DFT results

Calculations on C9H6BrClO [P2_1/c, No. 14] with r2SCAN+rVV10 yield a Bader partial charge averaged over C sites of 0.11 e, a Bader partial charge averaged over H sites of 0.10 e, a Bader partial charge averaged over O sites of -1.19 e, a Bader partial charge averaged over Br sites of -0.12 e and a Bader partial charge averaged over Cl sites of -0.27 e. With r2SCAN, we obtain for BaSrCa4 [F-43m, No. 216] a 400–700 nm absorption cross section per volume of a sphere in water in the small-particle limit of 85 μm²/μm³ and a 700–1350 nm absorption cross section per volume of a sphere in water in the small-particle limit of 7.0 μm²/μm³. With r2SCAN+U, we obtain for KNi2O4 [P-1] an atomic volume of 12.5 Å³/atom. Calculations on LiCoCl3 [P2_1/m, No. 11] with r2SCAN+U+rVV10 yield a 3d-projected electron count per Co site in the occupied bands of 7.2, a mean energy of the filled cobalt 3d states measured from the valence band edge of -2.92 eV, a 3p-projected electron count per Cl site in the occupied bands of 5.7 and a mean energy of the filled chlorine 3p states measured from the valence band edge of -1.95 eV. With r2SCAN, we obtain for Ti3Fe2Rh [P4/mmm, No. 123] a maximum ρλ over the transport axes of 13.5 ×10⁻¹⁶ Ω m² and a spin polarisation of the current of 55 %. Calculations on K2TeF7 [C2/c, No. 15] with HSE06 yield a calculated smallest direct gap of 1.70 eV and a calculated Eg^SOC of 1.60 eV. Calculations on RbPdPbBi [R3m, No. 160] with r2SCAN+rVV10 yield an atomic volume of 32.7 Å³/atom. With r2SCAN, we obtain for BaRuO4 [P2_1/c, No. 14] a hole effective mass along the c axis of 11 mₑ and an effective mass of holes in the b direction of 30 mₑ. With r2SCAN, we obtain for ZrPdGa2 [P4/mmm, No. 123] an atomic volume of 16.7 Å³/atom. With r2SCAN, we obtain for Sc6CoRh5 [Cmmm] a μ_0M_s of 0.029 T and a spin polarisation at the Fermi level of 37 %. With r2SCAN, we obtain for Sr2NiPt3Si4 [P-4m2, No. 115] an elastic tensor component C11 of 193 GPa, an elastic tensor component C12 of 65.4 GPa, an elastic tensor component C13 of 98.9 GPa, an elastic tensor component C33 of 161 GPa, an elastic tensor component C44 of 65.3 GPa and an elastic tensor component C66 of 27.9 GPa. With r2SCAN+U shifted to the HSE06 gap, we obtain for Mn5(AsO4)3Cl [P6_3/m, No. 176] an ordinary refractive index at 589 nm of 1.89 and a refractive index along the c axis at 589 nm of 1.87. Calculations on RbNpS3 [Pm-3m] with r2SCAN+rVV10 yield a Np atomic magnetic moment μ(Np) of 2.33 Bohr magnetons and a S atomic magnetic moment μ(S) of -0.16 Bohr magnetons. With r2SCAN+rVV10, we obtain for Pd3VSe4 [P-43m] an interband contribution to ε2 at 0.5 eV of 32, an interband contribution to ε2 at 0.75 eV of 14, an interband contribution to ε2 at 1 eV of 7.1, an interband contribution to ε2 at 1.25 eV of 7.3, an interband contribution to ε2 at 1.5 eV of 19 and an interband contribution to ε2 at 2 eV of 9.2. Calculations on Ni2Mn3Sb(PO4)6 [P1, No. 1] with r2SCAN+U yield a minimum phosphorus–oxygen bond distance d_min of 1.48 angstrom, a minimum manganese–oxygen bond distance d_min of 1.85 angstrom, a minimum antimony–oxygen bond distance d_min of 1.91 angstrom and a minimum nickel–oxygen bond distance d_min of 2.06 angstrom. With r2SCAN, we obtain for Ti4WPd3 [P4/mmm] a minimum titanium–tungsten bond distance d_min of 2.68 angstrom and a minimum titanium–palladium bond distance d_min of 2.74 angstrom.